First-principles data

At the DFT (r2SCAN) level, Pd₉Zn₂Sb (space group P4/mmm) shows a principal component of the electric field gradient at the zinc site of 0.21 ×10²¹ V/m², a η of the EFG at Zn of 0.00, an absolute value of the nuclear quadrupole coupling constant of zinc of 0.633 MHz, a highest Zn NQR frequency of 0.190 MHz, a principal component of the electric field gradient at the antimony site of 1.21 ×10²¹ V/m² and a η of the EFG at Sb of 0.00. According to DFT (r2SCAN), Zr4CoPd (space group P4/mcc) has a principal component of the electric field gradient at the zirconium site of 7.87 ×10²¹ V/m², a η of the EFG at Zr of 0.82, an absolute value of the nuclear quadrupole coupling constant of zirconium of 33.5 MHz, a highest Zr NQR frequency of 9.13 MHz, a principal component of the electric field gradient at the cobalt site of -0.82 ×10²¹ V/m² and a η of the EFG at Co of 0.00. At the r2SCAN+rVV10 level, K₂LiLuBi₂ (space group Ibam) shows a principal component of the electric field gradient at the potassium site of -0.31 ×10²¹ V/m², a η of the EFG at K of 0.52, an absolute value of the nuclear quadrupole coupling constant of potassium of 0.448 MHz, a highest K NQR frequency of 0.234 MHz, a principal component of the electric field gradient at the lithium site of 0.052 ×10²¹ V/m² and a η of the EFG at Li of 0.96. According to DFT (r2SCAN), Sc6In2N (space group Fm-3m) has a principal component of the electric field gradient at the scandium site of -4.51 ×10²¹ V/m², a η of the EFG at Sc of 0.00, an absolute value of the nuclear quadrupole coupling constant of scandium of 24.0 MHz, a highest Sc NQR frequency of 5.14 MHz, a principal component of the electric field gradient at the indium site of 0.00 ×10²¹ V/m² and a principal component of the electric field gradient at the nitrogen site of 0.00 ×10²¹ V/m².